## amorphous In2O3 (a-In2O3), In atom (bonded to 5 O; to 6 O without the defect; 2.01 Å from the defect) at an O vacancy (charge 0; the missing O was bonded to 3 In; nearest metals In at 1.5 Å, In at 2.0 Å, In at 2.3 Å, In at 3.4 Å and In at 3.6 Å)
r2SCAN results
remark: such values missed their lab check, which had only other elements; a learned potential made the glass; it may ionize in a larger cell
QCC C_Q for In-115: -185 MHz
electric field gradient asymmetry parameter: 0.72

## gas-phase addition reaction of WO2Cl2 with CH3OH giving WO(CH3O)(OH)Cl2
ωB97M-V//ωB97X-D3(BJ) results
remark: not checked against measurements
H(products) − H(reactants) at 298 K: -69.1 kJ/mol
Gibbs free energy of the products relative to the reactants at 100 °C and 1 bar: -8.4 kJ/mol
Gibbs free energy of the products relative to the reactants at 200 °C and 1 bar: 8.3 kJ/mol
Gibbs free energy of the products relative to the reactants at 300 °C and 1 bar: 24.7 kJ/mol
Gibbs free energy of the products relative to the reactants at 400 °C and 1 bar: 40.9 kJ/mol